Within r2SCAN+rVV10, the etch step (*Ge)2(*GeH)SiH + H(g) → (*Ge)(*GeH)SiH2 + *Ge• (H• breaking the Si-Ge back bond, from the Si side) on Si0.5Ge0.5(100)(2×1) with two H per dimer (one on each atom) (at a site with one Si that starts bonded to H at 1.49, Ge at 2.38, Ge at 2.39 and Ge at 2.45 Å, whose 2.39 Å bond breaks, 1.22 nm² cell) (remark: one random arrangement of the alloy) is found to have a ΔZPE_rxn (separated reactants → product) of 0.19 eV.
Within r2SCAN+rVV10, the etch step HF(g) → F (on 1 Hf) + H (on 1 O) (HF splitting its H-F bond, starting over Hf and O) on hydroxylated monoclinic HfO2(001), with 7.6 bridging OH per nm² (1.06 nm² cell) is found to have a ΔE_ZPE for the reaction, from isolated reactants to product of 0.10 eV.
The etch step (*Si)2SiCl2 → the surface without it + SiCl2(g) (SiCl2 leaving; once the site has reacted with 1 HCl) on Si(100)-(2×1) passivated with one H per dimer atom (two per dimer) (lateral cell area of 1.18 nm²) was studied in r2SCAN+rVV10, where its ZPVE correction to the reaction energy to the isolated products equals -0.10 eV.
Within r2SCAN+rVV10, the etch step *RuOCl2 + *Cl → RuOCl3(g) (the Ru is an adatom, and takes Cl from the terrace) on Ru(0001) with 6.0 Cl per nm² on its terrace (1.01 nm² cell) (remark: the open-shell product is less sure) is found to have a ZPVE correction to the reaction energy to the isolated products of -0.04 eV.
Within r2SCAN+rVV10, the etch step (*N)SiF3 + HCl(g) → *NH + SiClF3(g) (HCl breaking the last Si-N back bond; once the site has reacted with 2 HF) on a-Si3N4 slab carrying 4.3 F and 4.3 NH per nm² of surface (initial coordination shell of the reacting Si: 3 F at 1.57, 1.57 and 1.58 Å plus 1 N at 1.68 Å, scissile bond 1.68 Å, supercell area 1.16 nm²) (remark: its edge-sharing tetrahedra may be unusually reactive; one patch of a glass that a learned potential made; one site of one small amorphous model; the reference surface relaxed to a lower form; the surface is metastable, as it has a lower form) is found to have a ΔZPE of reaction (isolated reactants to isolated products) of 0.11 eV.
Within r2SCAN+rVV10, the ligand transfer F* + SiHCl(CH3)2 → Cl* + SiHF(CH3)2, which hands Cl to a top Al atom (originally bonded to 3 O and 3 F) on fluorine-passivated α-Al2O3(0001) with 15.3 fluorine atoms per nm² (lateral cell area of 1.37 nm²) (remark: a surface atom is also pulled from its site; the product has a lower form) is found to have a ΔZPE of reaction (separated reactants → separated products) of -0.02 eV.
The etch step (*O)3Si(CH3) + HF(g) + H2O(g) → (*O)3SiF + CH4(g) + H2O(g) (HF replacing CH3, with H2O as the proton's relay) on amorphous SiO2 with 4.1 Si-CH3 per nm² (initial first coordination shell of one Si: O at 1.62, 1.64, 1.67 Å and C at 1.85 Å, in-plane cell area 1.45 nm²) was studied in r2SCAN+rVV10 (remark: may include the release of crowding strain; one patch of a glass that a learned potential made; one site of one small amorphous model), where its ΔZPE of reaction (separated reactants → separated products) equals 0.04 eV.
The etch step (*Ge)2(*GeBr)GeBr → the surface without it + GeBr2(g) (GeBr2 leaving, with its neighbour's Br) on Ge(100)-(2×1) passivated with one Br per dimer atom (two per dimer) (lateral cell area of 1.28 nm²) was studied in r2SCAN+rVV10 (remark: for the first to leave a perfect terrace), where its ZPVE correction to the reaction energy to the isolated products equals -0.08 eV.